Calculated properties

The (110) facet of Cd2OTe in I-42d, no. 122 (8.2 Å film) was studied in N12-SX, where its calculated smallest direct gap equals 1.437 eV.
Within GGA-PBEsol, MgRh3In2 in P-3m1, no. 164 is found to have a heat of formation of -0.52 eV atom⁻¹.
Within GGA-PBEsol, a (100)-oriented film of Ag3Sn (about 9 Å thick ({11-20} on the underlying hexagonal axes), with Pd for the outermost Ag) is found to have a work function Φ of 4.59 eV.
A neutral La-on-Ca antisite in CaLaZn in I4mm (27-atom cell, from the pure elements) was studied in optB88-vdW (remark: doubtful: it includes the strain energy of another functional's geometry), where its formation energy equals 0.16 eV.
The (001) surface of VMo2 in C2/m (8.7 Å film) was studied in DFT-LDA, where its work function Φ equals 5.05 eV.
Within r2SCAN meta-GGA, a F-on-O substitution in LaOH in F-43m, no. 216 (1 in 8) (remark: doubtful) is found to have a total magnetic moment per cell of 0.354 μ_B and a maximum local spin moment of 0.013 μ_B.
Within GGA-PBEsol, the (10-10) surface of Mg3Ir2PdIn3 in P-62m (13.3 Å film) is found to have an E_surf of 1.39 J/m².
A Pb-on-In substitution (site 3 of 4) in AgIn4Bi in Pm, no. 6 (12.5% Pb) was studied in GGA-PBEsol, where its DOS within ~0.4 eV of EF equals 0.427 states/eV per atom.
The (100) facet of K2TlPO4 in Imm2, no. 44 (14.2 Å film) was studied in r2SCAN+D4, where its ionisation energy equals 5.32 eV.
Within r2SCAN meta-GGA, Y4CSe2 in Cmmm, no. 65 is found to have an atomic volume of 24.9 Å3/atom.
The (110) facet of K3CrH6 in Fm-3m, no. 225 (8.9 Å film) was studied in HSE12s, where its E_vac − E_CBM equals 1.76 eV.
Within AM05, a neutral Pd-on-Lu antisite in LuPdAs in P31m (27-atom cell) is found to have a calculated highest occupied to lowest unoccupied eigenvalue gap of 0.000 eV.
Within r2SCAN+D3(BJ), a Ge-on-Ga substitution (site 2 of 2) in Ga3Al2B3P8 in P222, no. 16 (1 in 6) (remark: doubtful: it includes the strain energy of another functional's geometry) is found to have a substitutional energy of 1.60 eV.
Sr3CaS4 in Cmmm, no. 65 was studied in GAM, where its bulk modulus B equals 49 GPa.
Within r2SCAN+D3(BJ)-ATM, Na substituting for Nb (12-fold site) in Nb3B4 in C2/m (1 in 15) is found to have a substitutional energy of 2.95 eV.
The (100) facet of Ta3W2Mo3 in Immm, no. 71 (8.0 Å film) was studied in r2SCAN meta-GGA, where its mean nearest-neighbour (NN) spacing equals 2.621 Å, its slab thickness between the outermost nuclei equals 6.320 Å and its minimum distance between any two atoms equals 2.439 Å.
Within N12, Zr4SnPN2 in P-6m2, no. 187 is found to have a DOS within ~0.4 eV of EF of 0.400 states/eV per atom.
The (10-10) facet of HfCoAl in P-62m, no. 189 (11.8 Å film) was studied in r2SCAN meta-GGA, where its mean nearest-neighbour (NN) spacing equals 2.504 Å, its slab thickness between the outermost nuclei equals 10.31 Å and its minimum distance between any two atoms equals 2.399 Å.
Within TM, a neutral Si monovacancy (5-fold site) in BaFeSi3 in I4mm, no. 107 (25-atom cell, from the pure elements) (remark: doubtful: it includes the strain energy of another functional's geometry) is found to have a formation energy of 0.41 eV.
TiAu2Cu in P4/mmm was studied in GGA-PBEsol, where its lowest optical phonon frequency at Γ (imaginary shown as negative) equals 83.15 cm^-1.
Within N12, a P-on-O substitution (site 1 of 9) in US2O9 in P-1, no. 2 (1 in 18) is found to have a total magnetic moment per cell of 1 μ_B and a maximum local spin moment of 0.387 μ_B.
Neutral Ir on the Zn site in SrIrZnO5 in C2/c, no. 15 (32-atom cell) was studied in r2SCAN+D3(BJ) (remark: doubtful), where its DOS within ~0.4 eV of EF equals 0.325 states/eV per atom, its spin polarization near the Fermi level equals -39.70 %, its total magnetic moment per cell equals 6.991 μ_B and its maximum local spin moment equals 0.977 μ_B.
Within r2SCAN meta-GGA, neutral Si on the Nb site in NbNiSi2 in P4/nmm, no. 129 (32-atom cell, from the pure elements) (remark: doubtful) is found to have a formation energy of 4.78 eV.
Mg3BeGe4P8 in C2, no. 5 was studied in HSE06 hybrid DFT, where its calculated VBM–CBM gap equals 1.84 eV.
The (0001) facet of TiZn6 in R-3m, no. 166 (6.9 Å film) was studied in HSE06 hybrid DFT, where its calculated VBM–CBM gap equals 0.00 eV.
A neutral Nb monovacancy in TiNb2Al9 in Fmmm, no. 69 (36-atom cell, from the pure elements) was studied in r2SCAN meta-GGA, where its formation energy equals 2.90 eV.
A neutral B interstitial in Ti3ZnCN in P-3m1 (48-atom cell) was studied in vdW-DF2, where its DOS within ~0.4 eV of EF equals 0.482 states/eV per atom.
La2Co3Ir in R-3m, no. 166 was studied in MACE-MPA-0 (machine-learned potential), where its heat of formation equals -0.24 eV atom⁻¹.
The (11-20) facet of Co4PtNi in P6/mmm, no. 191 (6.0 Å film) was studied in GGA-PBEsol, where its E_surf equals 2.33 J/m².
Within GGA-PBEsol, a (001)-oriented film of Ca2PtAs2 (about 10 Å thick (on the ordered crystal's own axes), with P for the outermost As) is found to have a DOS within ~0.2 eV of EF of 0.583 states/eV per atom.
Within r2SCAN meta-GGA, Ag2Cd4InGaSe8 in Amm2, no. 38 is found to have an atomic volume of 27.7 Å3/atom.
An Al-on-Sn substitution in SnZrCl6 in R-3, no. 148 (1 in 4) was studied in r2SCAN meta-GGA, where its total magnetic moment per cell equals 1 μ_B and its maximum local spin moment equals 0.163 μ_B.